compound & system & theory & theoretical min. direct gap [eV] \\
\hline
sinoite (disilicon dinitride oxide) & +4.5% biaxial strain in the (001) plane & hybrid DFT (HSE06) & 5.905 \\